Computed values

r²SCAN run on Si (Fd-3m), interstitial C at the 90° Shockley partial, Burgers vector 1/6⟨112⟩, line along ⟨110⟩, glide plane (111), core structure: glide set, with the double-period reconstruction, one defect per 15.4 Å of line (remark: not checked against measurements) finished: transition level above the bulk valence band (+1/0, in the bulk) = 0.12 eV, transition level above the bulk valence band (0/-1, in the bulk) = 0.69 eV
r²SCAN run on gallium monoarsenide (F-43m, #216), substitutional As on the Ga site at the Ga-core 90° Shockley partial, Burgers vector 1/6⟨112⟩, line along ⟨110⟩, glide plane (111), core structure: glide set, with the double-period reconstruction, one defect per 16.0 Å of line (remark: not checked against measurements) finished: transition level above the bulk valence band (+2/+1, in the bulk) = 0.22 eV, transition level above the bulk valence band (+1/0, in the bulk) = 0.61 eV
r²SCAN run on SiC (P63mc), interstitial H at the C core of the Frank partial of vacancy type, 4H polytype, Burgers vector 1/4[0001], line along ⟨11-20⟩, fault plane (0001), lowest core structure found, one defect per 12.3 Å of line (remark: not checked against measurements) finished: transition level above the bulk valence band (+1/0, at the core) = 1.18 eV, transition level above the bulk valence band (+1/-1, in the bulk) = 1.35 eV